Relaxed structures from a DFT study of these cases:
- H2 adsorbed on a full inhibitor layer of butylphosphonic acid (bound by BuPO3H2 → PC4H10O3* + H*; 3.8 per nm²) on bare C54-TiSi2(001)
- the reaction C4H10O3P* + H2 → BuPO3H2 + H* at a full inhibitor layer of butylphosphonic acid (bound by BuPO3H2 → PC4H10O3* + H*; 3.8 per nm²) on bare C54-TiSi2(001)

They can include metastable forms and reference structures, such as a clean host or a free molecule. Learned potentials proposed many of the starting structures, and made any amorphous part.

A slab (C24H68O18P6Si64Ti32), relaxed in r2SCAN+rVV10 with the first 48 atoms held:
212
Lattice="12.5473 0 0 -1.763 12.492 0 0 0 30" pbc="T T F"
Si 4.962 0.254 6
Ti 2.242 0.781 6
Si 12.07 1.307 6
Si 9.447 1.816 6
Ti 6.727 2.342 6
Si 4.008 2.869 6
Si 1.384 3.377 6
Ti 11.212 3.904 6
Si 8.493 4.43 6
Si 5.869 4.939 6
Ti 3.15 5.465 6
Si 0.43 5.992 6
Si 10.354 6.5 6
Ti 7.634 7.027 6
Si 4.915 7.553 6
Si 2.292 8.062 6
Ti -0.428 8.588 6
Si 9.4 9.115 6
Si 6.776 9.623 6
Ti 4.057 10.15 6
Si 1.338 10.676 6
Si -1.286 11.184 6
Ti 8.542 11.711 6
Si 5.822 12.238 6
Ti 0 0 8.127
Si 9.828 0.527 8.127
Si 7.204 1.035 8.127
Ti 4.485 1.562 8.127
Si 1.765 2.088 8.127
Si 11.689 2.596 8.127
Ti 8.97 3.123 8.127
Si 6.25 3.65 8.127
Si 3.627 4.158 8.127
Ti 0.907 4.684 8.127
Si 10.735 5.211 8.127
Si 8.112 5.719 8.127
Ti 5.392 6.246 8.127
Si 2.673 6.773 8.127
Si 0.049 7.281 8.127
Ti 9.877 7.808 8.127
Si 7.158 8.334 8.127
Si 4.534 8.842 8.127
Ti 1.815 9.369 8.127
Si -0.905 9.896 8.127
Si 9.019 10.404 8.127
Ti 6.299 10.931 8.127
Si 3.58 11.457 8.127
Si 0.956 11.965 8.127
Si 8.166 2.035 10.222
Si 5.255 2.709 10.249
Ti 2.686 3.117 10.232
Si 9.875 4.239 10.217
Si 8.915 6.82 10.245
Si 6.299 7.309 10.248
Ti 3.615 7.776 10.214
Si 9.93 11.357 10.233
Si 3.563 0.552 10.348
Si 0.924 1.021 10.297
Ti 10.751 1.543 10.349
Si 0.009 3.604 10.265
Si 4.445 5.239 10.286
Si 1.843 5.668 10.32
Ti -0.861 6.239 10.258
Si 0.905 8.25 10.27
Si 10.812 8.841 10.267
Ti 8.053 9.411 10.315
Si 5.331 9.916 10.251
Si 2.747 10.366 10.296
Ti 0.065 10.892 10.304
Si 7.238 11.952 10.317
Ti 7.175 4.663 10.405
Ti 4.491 12.49 10.382
Si 6.699 2.243 12.053
H 3.978 12.078 12.137
Si 10.247 3.149 12.257
Si -0.347 4.811 12.292
Si 6.693 6.218 12.341
Si 4.057 6.497 12.332
Si 8.637 8.038 12.303
Si 2.962 8.964 12.31
Si 9.594 12.462 12.268
Si 2.89 1.829 12.374
Si 2.13 4.286 12.429
Ti 9.597 5.638 12.398
Si 11.249 7.562 12.373
Ti 5.753 8.659 12.446
Si 0.521 9.398 12.362
Si 5.562 11.336 12.381
Si -0.47 12.3 12.414
Ti 4.757 3.977 12.548
Ti 2.085 11.585 12.467
Ti 0.293 2.272 12.592
Ti 1.392 6.903 12.598
Ti 10.44 10.057 12.577
Ti 8.863 0.918 12.67
Si 7.836 10.717 12.657
H 4.145 9.637 13.128
Si 8.055 3.914 13.17
H 4.045 2.148 13.348
H 10.742 6.611 13.636
H 5.67 12.461 13.559
H 8.935 5.195 13.98
O 2.65 11.679 14.291
O 12.123 2.016 14.425
O 6.079 8.634 14.422
O 7.754 10.547 14.424
O 9.71 1.141 14.474
O 5.032 4.19 14.535
O 1.472 6.789 14.574
O 10.424 9.675 14.577
O 7.491 3.757 14.758
H 9.139 8.728 15.205
P 7.115 9.383 15.227
P 10.888 1.699 15.291
H 10.344 3.985 15.323
H 3.879 5.249 15.262
O 5.851 1.939 15.369
P 6.08 3.406 15.364
O 0.198 9.579 15.366
O 8.297 8.429 15.64
H 2.24 0.232 15.729
H 3.548 1.418 15.684
O 3.324 8.124 15.731
P 2.386 6.885 15.778
P -1.231 10.075 15.772
P 2.613 11.753 15.829
H 1.003 9.966 15.862
H 5.968 0.636 16.033
O 3.298 5.635 15.968
H 2.94 9.031 15.977
C 10.343 3.203 16.091
O -1.266 11.531 16.12
C 3.178 0.529 16.205
H 10.22 12.479 16.249
O 11.262 0.72 16.428
H 9.297 3.053 16.365
O 2.292 10.4 16.449
H 5.58 10.708 16.355
O 4.007 12.188 16.381
H 7.606 5.606 16.683
H 5.962 6.21 16.738
C 6.34 9.998 16.697
H 8.14 1.129 16.798
H 11.026 8.024 16.9
H -0.354 3.815 17.041
C 6.126 4.069 17.026
H 0.623 6.168 17.134
H 5.786 9.147 17.111
C 6.649 5.493 17.203
H 10.637 5.735 17.172
H 0.903 7.896 17.247
C 10.874 9.067 17.197
H 1.038 1.742 17.333
H 2.378 2.873 17.327
C 11.143 3.649 17.31
C 1.403 6.925 17.264
H 7.786 11.486 17.286
H 5.111 3.968 17.427
H 9.811 9.18 17.41
H 8.232 1.193 17.534
H 6.751 3.367 17.59
C 2.945 0.83 17.68
C 7.246 10.647 17.736
C 1.973 1.994 17.845
C 10.541 4.92 17.901
H 9.464 4.77 18.032
H 11.142 2.852 18.061
H 8.001 9.931 18.076
H 3.895 1.063 18.175
H 4.138 7.453 18.154
H 0.173 9.734 18.158
H 0.774 12.434 18.175
H 8.372 7.303 18.401
C -0.844 9.432 18.441
H 2.519 5.689 18.637
C 2.156 6.721 18.583
H 6.756 7.975 18.596
H 3.001 8.709 18.598
H 5.643 11.792 18.587
C 6.827 5.813 18.685
H -1.605 11.432 18.656
C 3.313 7.685 18.835
C 7.428 7.186 18.939
C 6.443 11.134 18.938
H 7.467 5.044 19.135
H -0.731 8.538 19.065
C 11.158 5.317 19.234
H -0.308 5.444 19.15
H 5.858 5.73 19.191
C 1.692 2.33 19.302
C -1.473 10.54 19.277
H 0.999 3.17 19.395
H 1.427 6.835 19.392
H 5.944 10.277 19.406
H 9.613 0.192 19.499
H 10.737 6.253 19.607
H 10.07 10.223 19.58
H 1.248 1.475 19.82
H 2.611 2.595 19.832
H 10.981 4.546 19.988
H 7.615 7.352 20.003
C 7.312 11.851 19.961
H 0.355 11.215 20.231
C 3.794 7.61 20.278
H 4.671 8.239 20.441
H 8.061 11.177 20.384
C -0.644 10.869 20.51
H 4.062 6.587 20.553
H 6.718 12.247 20.787
H 3.013 7.941 20.967
H -0.522 9.989 21.147
H -1.111 11.652 21.11

A slab (C24H68O18P6Si64Ti32), relaxed in r2SCAN+rVV10 with the first 48 atoms held:
212
Lattice="12.5473 0 0 -1.763 12.492 0 0 0 30" pbc="T T F"
Si 4.962 0.254 6
Ti 2.242 0.781 6
Si 12.07 1.307 6
Si 9.447 1.816 6
Ti 6.727 2.342 6
Si 4.008 2.869 6
Si 1.384 3.377 6
Ti 11.212 3.904 6
Si 8.493 4.43 6
Si 5.869 4.939 6
Ti 3.15 5.465 6
Si 0.43 5.992 6
Si 10.354 6.5 6
Ti 7.634 7.027 6
Si 4.915 7.553 6
Si 2.292 8.062 6
Ti -0.428 8.588 6
Si 9.4 9.115 6
Si 6.776 9.623 6
Ti 4.057 10.15 6
Si 1.338 10.676 6
Si -1.286 11.184 6
Ti 8.542 11.711 6
Si 5.822 12.238 6
Ti 0 0 8.127
Si 9.828 0.527 8.127
Si 7.204 1.035 8.127
Ti 4.485 1.562 8.127
Si 1.765 2.088 8.127
Si 11.689 2.596 8.127
Ti 8.97 3.123 8.127
Si 6.25 3.65 8.127
Si 3.627 4.158 8.127
Ti 0.907 4.684 8.127
Si 10.735 5.211 8.127
Si 8.112 5.719 8.127
Ti 5.392 6.246 8.127
Si 2.673 6.773 8.127
Si 0.049 7.281 8.127
Ti 9.877 7.808 8.127
Si 7.158 8.334 8.127
Si 4.534 8.842 8.127
Ti 1.815 9.369 8.127
Si -0.905 9.896 8.127
Si 9.019 10.404 8.127
Ti 6.299 10.931 8.127
Si 3.58 11.457 8.127
Si 0.956 11.965 8.127
Si 8.166 2.035 10.221
Si 5.255 2.707 10.248
Ti 2.687 3.116 10.229
Si 9.875 4.236 10.218
Si 8.916 6.818 10.245
Si 6.298 7.311 10.25
Ti 3.613 7.779 10.217
Si 9.931 11.356 10.229
Si 0.924 1.022 10.296
Ti 10.753 1.543 10.346
Si 0.01 3.607 10.265
Si 4.446 5.238 10.283
Si 1.841 5.67 10.319
Ti -0.861 6.238 10.256
Si 0.905 8.251 10.272
Si 10.813 8.839 10.268
Ti 8.056 9.409 10.312
Si 5.328 9.918 10.253
Si 2.742 10.372 10.298
Ti 0.063 10.893 10.306
Si 7.24 11.951 10.311
Ti 6.254 -0.001 10.382
Si 3.563 0.55 10.353
Ti 7.174 4.663 10.41
Si 6.699 2.239 12.051
H 3.969 12.077 12.145
Si 10.251 3.144 12.258
Si -0.347 4.816 12.294
Si 6.699 6.226 12.344
Si 4.067 6.492 12.326
Si 8.64 8.034 12.3
Si 2.958 8.978 12.309
Si 9.592 12.461 12.263
Si 2.887 1.834 12.376
Si 2.132 4.292 12.413
Ti 9.599 5.635 12.398
Si 11.257 7.556 12.374
Si 0.517 9.398 12.367
Si 5.548 11.338 12.384
Si -0.474 12.307 12.415
Ti 4.758 3.974 12.545
Ti 5.747 8.663 12.451
Ti 2.074 11.59 12.484
Ti 0.285 2.274 12.586
Ti 1.403 6.9 12.603
Ti 10.442 10.053 12.578
Si 7.832 10.715 12.616
Ti 8.86 0.909 12.663
H 4.144 9.666 13.119
Si 8.069 3.9 13.166
H 4.033 2.158 13.359
H 10.745 6.61 13.636
H 5.668 12.452 13.566
H 8.944 5.189 13.981
O 2.574 11.739 14.327
O 12.085 2.062 14.426
O 6.046 8.673 14.442
O 7.791 10.528 14.372
O 9.709 1.096 14.469
O 5.056 4.182 14.526
O 1.541 6.766 14.574
O 10.429 9.656 14.573
O 7.511 3.739 14.753
H 3.983 5.33 15.237
H 9.115 8.7 15.204
P 7.114 9.412 15.211
P 10.877 1.657 15.295
O 5.863 1.93 15.372
P 6.1 3.396 15.36
O 0.2 9.499 15.388
H 1.314 3.467 15.485
H 10.136 3.889 15.466
O 8.265 8.425 15.637
O 3.313 8.229 15.696
H 2.236 0.355 15.776
H 1.864 3.861 15.796
P 2.459 6.938 15.767
P -1.228 10.008 15.783
H 0.99 9.935 15.868
P 2.569 11.784 15.866
H 5.957 0.632 16.041
H 3.574 1.49 15.98
O 3.464 5.76 15.962
H 2.905 9.12 15.981
C 10.263 3.079 16.193
O -1.231 11.457 16.167
H 10.283 12.419 16.216
C 3.152 0.545 16.34
H 5.74 10.934 16.253
O 11.312 0.656 16.386
O 3.979 12.191 16.398
H 9.255 2.812 16.527
O 2.248 10.422 16.467
H 6.06 6.2 16.636
H 7.687 5.553 16.729
C 6.421 10.175 16.651
H 10.97 7.933 16.841
H -0.418 3.766 17.049
C 6.147 4.069 17.018
H 8.289 11.209 17.022
H 0.787 6.072 17.141
C 6.691 5.486 17.179
H 0.883 7.821 17.225
C 10.839 8.968 17.173
H 5.779 9.444 17.152
H 10.487 5.599 17.322
C 1.483 6.909 17.259
C 11.108 3.54 17.376
H 5.124 3.994 17.407
H 9.776 9.099 17.381
H 1.023 1.685 17.495
H 6.751 3.363 17.6
C 7.444 10.813 17.594
H 8.269 0.241 17.705
C 2.841 0.605 17.833
H 2.389 2.704 17.897
C 10.494 4.768 18.039
H 11.19 2.727 18.104
H 4.137 7.747 18.122
H 0.615 12.153 18.137
C 1.896 1.759 18.152
H 0.127 9.601 18.179
H 9.441 4.56 18.264
H 7.847 10.052 18.269
H 3.767 0.709 18.413
H 6.777 8.016 18.42
C -0.887 9.269 18.438
C 6.841 11.957 18.403
H 8.38 7.292 18.459
H 2.729 5.823 18.648
C 2.254 6.807 18.579
H 2.872 8.875 18.553
C 6.761 5.867 18.655
C 3.298 7.898 18.808
H 10.873 11.242 18.762
H 10.499 0.387 18.884
C 7.377 7.236 18.891
H 5.939 11.608 18.919
H -0.764 8.343 19.011
H -0.274 5.367 19.13
H 5.751 5.833 19.081
H 7.34 5.106 19.191
C 11.214 5.175 19.316
C 11.016 10.32 19.334
C 9.596 0.049 19.398
H 1.517 6.852 19.39
C 1.444 1.783 19.604
H 10.015 9.975 19.618
H 0.874 0.885 19.849
H 0.807 2.647 19.807
H 10.78 6.077 19.753
H 9.172 0.901 19.935
H 7.447 7.469 19.956
H 11.155 4.381 20.065
H 8.132 11.796 20.14
C 3.801 7.914 20.244
H 2.297 1.83 20.287
H 0.283 10.979 20.323
H 4.58 8.665 20.382
H 4.219 6.945 20.531
C -0.704 10.587 20.583
H 2.99 8.142 20.941
H -0.554 9.668 21.156
H -1.186 11.314 21.239

A slab (C24H66O18P6Si64Ti32), relaxed in r2SCAN+rVV10 with the first 48 atoms held:
210
Lattice="12.5473 0 0 -1.763 12.492 0 0 0 30" pbc="T T F"
Si 4.962 0.254 6
Ti 2.242 0.781 6
Si 12.07 1.307 6
Si 9.447 1.816 6
Ti 6.727 2.342 6
Si 4.008 2.869 6
Si 1.384 3.377 6
Ti 11.212 3.904 6
Si 8.493 4.43 6
Si 5.869 4.939 6
Ti 3.15 5.465 6
Si 0.43 5.992 6
Si 10.354 6.5 6
Ti 7.634 7.027 6
Si 4.915 7.553 6
Si 2.292 8.062 6
Ti -0.428 8.588 6
Si 9.4 9.115 6
Si 6.776 9.623 6
Ti 4.057 10.15 6
Si 1.338 10.676 6
Si -1.286 11.184 6
Ti 8.542 11.711 6
Si 5.822 12.238 6
Ti 0 0 8.127
Si 9.828 0.527 8.127
Si 7.204 1.035 8.127
Ti 4.485 1.562 8.127
Si 1.765 2.088 8.127
Si 11.689 2.596 8.127
Ti 8.97 3.123 8.127
Si 6.25 3.65 8.127
Si 3.627 4.158 8.127
Ti 0.907 4.684 8.127
Si 10.735 5.211 8.127
Si 8.112 5.719 8.127
Ti 5.392 6.246 8.127
Si 2.673 6.773 8.127
Si 0.049 7.281 8.127
Ti 9.877 7.808 8.127
Si 7.158 8.334 8.127
Si 4.534 8.842 8.127
Ti 1.815 9.369 8.127
Si -0.905 9.896 8.127
Si 9.019 10.404 8.127
Ti 6.299 10.931 8.127
Si 3.58 11.457 8.127
Si 0.956 11.965 8.127
Si 8.168 2.036 10.228
Ti 2.689 3.115 10.226
Si 0.004 3.613 10.25
Si 9.87 4.249 10.223
Ti 3.619 7.771 10.226
Si 9.93 11.36 10.227
Si 3.57 0.547 10.341
Si 0.918 1.025 10.268
Ti 10.75 1.55 10.35
Si 5.261 2.7 10.255
Si 4.451 5.234 10.288
Si 1.851 5.666 10.306
Ti -0.862 6.241 10.259
Si 8.913 6.82 10.252
Si 6.303 7.306 10.261
Si 0.913 8.244 10.256
Si 10.81 8.838 10.261
Ti 8.053 9.413 10.314
Si 5.334 9.913 10.267
Si 2.754 10.364 10.298
Ti 0.065 10.887 10.303
Si 7.231 11.957 10.33
Ti 7.175 4.662 10.394
Ti 4.491 12.486 10.395
Si 6.725 2.258 12.062
H 3.964 12.053 12.178
Si 10.23 3.158 12.263
Si -0.357 4.805 12.28
Si 4.072 6.478 12.347
Si 8.644 8.053 12.311
Si 2.966 8.969 12.319
Si 0.523 9.367 12.346
Si 9.581 12.465 12.26
Si 2.888 1.815 12.355
Si 2.129 4.293 12.404
Ti 9.582 5.639 12.422
Si 6.701 6.199 12.356
Si 11.233 7.567 12.37
Si 5.58 11.337 12.394
Si -0.495 12.327 12.367
Ti 0.303 2.277 12.532
Ti 4.757 3.952 12.55
Ti 5.764 8.649 12.477
Ti 10.453 10.075 12.55
Ti 2.039 11.58 12.463
Ti 1.39 6.899 12.558
Ti 8.888 0.926 12.704
Si 7.849 10.707 12.682
Si 8.044 3.929 13.241
H 4.132 9.608 13.185
H 4.032 2.097 13.34
H 10.748 6.612 13.64
H 5.705 12.485 13.552
H 8.959 5.182 14.03
O 12.181 1.98 14.344
O 2.309 11.716 14.346
O 9.743 1.191 14.54
O 4.983 4.018 14.541
O 1.436 6.773 14.518
O 6.119 8.617 14.47
O 7.761 10.558 14.453
O 10.505 9.783 14.558
O 7.461 3.776 14.832
H 9.247 8.766 15.13
P 7.193 9.35 15.244
P 10.994 1.687 15.278
O 5.97 1.778 15.315
H 3.604 4.903 15.294
P 6.061 3.26 15.363
H 10.289 3.936 15.365
O 0.228 9.42 15.44
O 8.419 8.402 15.539
H 6.254 0.274 15.605
P -1.112 10.191 15.72
P 2.145 6.528 15.827
H 1.101 9.765 15.809
P 2.811 11.497 15.778
O 4.351 11.791 15.827
O 2.872 5.149 15.913
O -0.925 11.667 15.893
H 12.242 0.059 16.139
C 10.692 3.242 16.113
O 3.232 7.592 16.149
H 3 8.579 16.109
H 3.707 1.132 16.296
O 2.567 10.081 16.263
O 11.432 0.672 16.364
H 11.697 3.603 16.361
H 5.438 5.903 16.526
H 0.104 5.827 16.736
H 5.455 9.875 16.713
H 6.768 11.988 16.672
C 3.747 0.185 16.843
C 6.541 9.853 16.825
C 5.874 3.84 17.046
H 0.467 7.51 17.033
H 0.952 12.332 16.959
H 8.828 2.837 17.109
C 0.89 6.502 17.093
H 10.694 8.372 17.072
H 9.204 5.278 17.227
C 10.792 9.452 17.231
H 4.881 3.461 17.321
C 5.94 5.341 17.32
H 6.981 5.677 17.319
C 9.82 3.225 17.359
H 9.784 9.837 17.409
C 7.022 11.192 17.378
H 6.784 9.037 17.511
H 8.112 11.218 17.474
H 6.584 3.286 17.669
H 5.451 0.778 18.016
C 9.694 4.623 17.957
H 10.25 2.541 18.097
H 2.121 4.196 18.108
H 10.699 5.038 18.107
C 4.452 0.361 18.186
H 0.182 9.455 18.203
H 4.886 7.752 18.295
C -0.852 9.747 18.428
H 0.428 4.204 18.548
C 1.32 6.155 18.52
H 8.045 1.121 18.597
H 3.451 2.211 18.64
H 4.228 5.347 18.595
H -0.827 10.828 18.603
H 5.288 11.33 18.625
C 5.277 5.656 18.659
C 6.371 11.458 18.731
H 2.84 11.876 18.66
C 1.398 4.656 18.787
H 2.28 6.632 18.75
C 3.685 1.265 19.143
C 5.357 7.122 19.052
H 7.949 4.199 19.177
H 0.593 6.595 19.211
H 6.398 7.44 19.16
C 8.434 0.354 19.272
C 8.944 4.637 19.281
H 9.511 0.518 19.365
H 2.719 0.804 19.38
H 5.728 5.034 19.441
H 6.701 10.695 19.447
H 11.176 7.956 19.495
H 8.819 5.653 19.663
C 11.238 9.033 19.694
H 10.22 9.353 19.94
H 9.478 4.056 20.037
H 4.857 7.308 20.005
H 5.413 2.045 20.188
C 1.76 4.349 20.232
H 7.98 0.511 20.253
C 4.471 1.538 20.418
H 1.771 3.274 20.42
H 2.75 4.741 20.482
H 0.635 8.951 20.65
H 4.717 0.606 20.933
H 1.042 4.802 20.92
C -0.38 9.291 20.871
H 3.915 2.17 21.113
H -0.326 10.359 21.097
H -0.717 8.776 21.773

A slab (C20H57O15P5Si64Ti32), relaxed in r2SCAN+rVV10 with the first 48 atoms held:
193
Lattice="12.5473 0 0 -1.763 12.492 0 0 0 30" pbc="T T F"
Si 4.962 0.254 6
Ti 2.242 0.781 6
Si 12.07 1.307 6
Si 9.447 1.816 6
Ti 6.727 2.342 6
Si 4.008 2.869 6
Si 1.384 3.377 6
Ti 11.212 3.904 6
Si 8.493 4.43 6
Si 5.869 4.939 6
Ti 3.15 5.465 6
Si 0.43 5.992 6
Si 10.354 6.5 6
Ti 7.634 7.027 6
Si 4.915 7.553 6
Si 2.292 8.062 6
Ti -0.428 8.588 6
Si 9.4 9.115 6
Si 6.776 9.623 6
Ti 4.057 10.15 6
Si 1.338 10.676 6
Si -1.286 11.184 6
Ti 8.542 11.711 6
Si 5.822 12.238 6
Ti 0 0 8.127
Si 9.828 0.527 8.127
Si 7.204 1.035 8.127
Ti 4.485 1.562 8.127
Si 1.765 2.088 8.127
Si 11.689 2.596 8.127
Ti 8.97 3.123 8.127
Si 6.25 3.65 8.127
Si 3.627 4.158 8.127
Ti 0.907 4.684 8.127
Si 10.735 5.211 8.127
Si 8.112 5.719 8.127
Ti 5.392 6.246 8.127
Si 2.673 6.773 8.127
Si 0.049 7.281 8.127
Ti 9.877 7.808 8.127
Si 7.158 8.334 8.127
Si 4.534 8.842 8.127
Ti 1.815 9.369 8.127
Si -0.905 9.896 8.127
Si 9.019 10.404 8.127
Ti 6.299 10.931 8.127
Si 3.58 11.457 8.127
Si 0.956 11.965 8.127
Si 0.935 1 10.25
Si 8.178 2.033 10.207
Si 5.248 2.699 10.231
Ti 2.675 3.116 10.236
Si 0.004 3.633 10.223
Si 8.924 6.79 10.249
Si 3.573 0.529 10.336
Ti 10.784 1.536 10.335
Si 9.898 4.18 10.267
Si 4.468 5.225 10.256
Si 1.841 5.689 10.301
Ti -0.872 6.242 10.269
Si 6.295 7.311 10.285
Ti 3.595 7.805 10.289
Si 0.906 8.269 10.267
Si 10.802 8.843 10.263
Ti 8.086 9.387 10.301
Si 5.315 9.915 10.295
Si 2.745 10.402 10.258
Si 9.889 11.424 10.269
Si 7.259 11.922 10.268
Ti 6.269 0.01 10.356
Ti 7.19 4.641 10.408
Ti 0.046 10.905 10.366
Si 6.678 2.252 12.013
H 3.874 12.265 12.132
Si 2.954 1.793 12.346
Ti 0.407 2.34 12.339
Si 10.34 3.013 12.338
Si -0.322 4.812 12.286
Si 4.109 6.431 12.299
Si 8.652 8.014 12.293
Ti 8.709 0.795 12.432
Si 2.175 4.342 12.387
Ti 9.576 5.59 12.437
Si 6.732 6.178 12.362
Si 11.225 7.563 12.391
Si 3.133 9.151 12.407
Si 0.587 9.38 12.362
Si 5.272 11.254 12.449
Si -0.584 12.392 12.402
Si 11.198 0.116 12.454
Ti 4.783 3.953 12.544
Ti 1.416 6.937 12.549
Ti 10.386 10.083 12.533
Si 7.714 10.72 12.486
Ti 2.152 11.585 12.516
Ti 5.713 8.594 12.607
H 4.084 2.105 13.337
Si 8.224 3.689 13.268
H 10.746 6.592 13.642
H 3.983 8.659 13.645
H 5.613 12.386 13.586
H 10.227 0.683 13.7
H 9.063 4.99 14.037
O 7.842 10.561 14.239
O 2.275 11.789 14.393
O 5.105 4.038 14.503
O 1.615 6.851 14.494
O 10.504 9.821 14.502
O 6.142 8.731 14.601
O 7.558 3.585 14.822
H 9.319 8.873 15.167
P 7.286 9.505 15.221
H 3.785 4.996 15.255
O 5.884 1.773 15.401
P 6.121 3.238 15.37
O -0.68 11.801 15.387
O 0.149 9.352 15.483
O 8.47 8.528 15.565
P -1.054 10.379 15.568
H 6.171 0.298 15.719
P 2.308 6.606 15.817
H 1.041 9.697 15.794
P 2.73 11.524 15.84
H 6.78 12.356 15.808
O 3.062 5.24 15.883
O 4.266 11.815 15.944
H 3.07 8.672 16.138
O 3.36 7.695 16.157
H 5.765 5.995 16.301
O 2.483 10.093 16.273
H 3.774 1.177 16.438
H 8.352 11.952 16.436
C 6.85 10.403 16.715
C 7.28 11.873 16.651
H 0.401 5.688 16.84
H 5.769 10.341 16.848
H 0.817 12.446 16.838
C 3.643 0.195 16.9
H 7.385 5.641 16.857
H 0.481 7.439 16.93
H 8.69 2.084 16.975
C 6.038 3.962 17.002
C 6.327 5.459 17.073
C 1.062 6.524 17.089
H 10.541 8.972 17.237
C 10.759 10.044 17.182
H 5.018 3.752 17.349
H 9.804 10.571 17.257
H 7.326 9.893 17.556
H 10.239 1.669 17.698
H 6.712 3.394 17.65
C 9.157 1.596 17.835
H 5.652 8.047 17.766
C 8.718 0.14 17.929
H 7.64 0.079 18.113
H 0.144 10.052 18.156
C 4.163 0.189 18.336
H 5.22 0.479 18.346
H 2.857 4.721 18.285
C -0.86 10.463 18.321
H -0.749 11.552 18.31
C 5.962 6.028 18.438
H 7.29 7.73 18.351
C 1.574 6.433 18.531
C 6.231 7.52 18.526
H 4.899 5.835 18.624
H 8.893 2.158 18.733
H 2.381 7.159 18.68
H 2.356 11.664 18.743
H 3.425 2.148 18.835
H 1.232 4.327 18.795
H 7.444 12.146 18.783
C 2.047 5.044 18.945
H 2.318 0.848 19.22
C 3.376 1.131 19.242
H 6.514 5.492 19.219
H 0.761 6.742 19.197
H 5.961 7.928 19.502
H 11.091 8.924 19.697
C -1.363 10.016 19.688
H 10.174 10.41 19.849
C 2.512 5.007 20.393
H 3.33 5.712 20.559
C 3.889 1.116 20.675
H 4.925 1.459 20.724
H 2.871 4.015 20.67
H 0.571 10.095 20.663
C -0.445 10.469 20.816
H -0.39 11.559 20.859
H 3.859 0.104 21.086
H 1.702 5.273 21.076
H 3.293 1.756 21.328
H -0.791 10.113 21.788
